With PET-OMat-S (machine-learned potential), we obtain for MoCo8 in I4/mmm a c44 of 141.5 GPa, a ν (Hill average) of 0.270, a polycrystalline P-wave velocity of 5.709 km s⁻¹, a polycrystalline transverse sound velocity of 3.205 km s⁻¹ and a θ_D^el of 474.5 K.
Calculations on Mg2AgInS4 in I-42m with MACE-MPA-0 (machine-learned potential) yield a c44 of 25.86 GPa, a ν (Hill average) of 0.365, a polycrystalline P-wave velocity of 4.629 km s⁻¹, a polycrystalline transverse sound velocity of 2.133 km s⁻¹ and a θ_D^el of 247.2 K.
With PBEsol, we obtain for Cd5SnS5Te in P3m1 a c44 of 5.55 GPa, a ν (Hill average) of 0.415, a polycrystalline P-wave velocity of 3.794 km s⁻¹, a polycrystalline transverse sound velocity of 1.442 km s⁻¹ and a θ_D^el of 174.4 K.
With PBEsol, we obtain for KFeF6 in R-3m a c44 of 6.03 GPa, a largest on-site spin moment of 2.237 Bohr magnetons, a ν (Hill average) of 0.315, a polycrystalline P-wave velocity of 2.900 km s⁻¹, a polycrystalline transverse sound velocity of 1.508 km s⁻¹ and a θ_D^el of 206.8 K.
Calculations on Ti2NSb in R3m with MACE-MPA-0 (machine-learned potential) yield a c44 of 55.82 GPa, a ν (Hill average) of 0.317, a polycrystalline P-wave velocity of 6.069 km s⁻¹, a polycrystalline transverse sound velocity of 3.142 km s⁻¹ and a θ_D^el of 430.9 K.
With GFN1-xTB (tight binding), we obtain for Pb6CdSe7 in I4/mmm a c44 of 7.97 GPa, a ν (Hill average) of 0.349, a polycrystalline P-wave velocity of 3.675 km s⁻¹, a polycrystalline transverse sound velocity of 1.770 km s⁻¹ and a θ_D^el of 199.8 K.
Calculations on Ga6PAs5 in P3m1 with PET-MAD-S 1.6+D3(BJ) (machine-learned potential) yield a c44 of 34.82 GPa, a ν (Hill average) of 0.243, a Vickers hardness H_V from an empirical formula of 6.432 GPa, a polycrystalline P-wave velocity of 4.922 km s⁻¹, a polycrystalline transverse sound velocity of 2.869 km s⁻¹ and a θ_D^el of 338.0 K.
Calculations on In3GaNAs3 in P3m1 with PET-OMat-S (machine-learned potential) yield a c44 of 23.90 GPa, a ν (Hill average) of 0.299, a Vickers hardness H_V from an empirical formula of 4.071 GPa, a polycrystalline P-wave velocity of 4.132 km s⁻¹, a polycrystalline transverse sound velocity of 2.211 km s⁻¹ and a θ_D^el of 252.9 K.
With PET-OMAD-S (machine-learned potential), we obtain for Mo4SiC2P in P-6m2 a c44 of 153.7 GPa, a ν (Hill average) of 0.332, a polycrystalline P-wave velocity of 6.456 km s⁻¹, a polycrystalline transverse sound velocity of 3.235 km s⁻¹ and a θ_D^el of 466.1 K.
Calculations on SrPdAl3 in I4mm with PET-OMat-S (machine-learned potential) yield a c44 of 36.91 GPa, a ν (Hill average) of 0.301, a polycrystalline P-wave velocity of 5.008 km s⁻¹, a polycrystalline transverse sound velocity of 2.670 km s⁻¹ and a θ_D^el of 320.9 K.
With r2SCAN, we obtain for RhIrAl2 in Fm-3m a c44 of 132.2 GPa, a ν (Hill average) of 0.302, a polycrystalline P-wave velocity of 5.884 km s⁻¹, a polycrystalline transverse sound velocity of 3.133 km s⁻¹ and a θ_D^el of 439.6 K.
Calculations on BaMgLi2V2O8 in P-3 with PET-OMAD-S (machine-learned potential) yield a c44 of 42.22 GPa, a ν (Hill average) of 0.272, a polycrystalline P-wave velocity of 5.885 km s⁻¹, a polycrystalline transverse sound velocity of 3.295 km s⁻¹ and a θ_D^el of 476.6 K.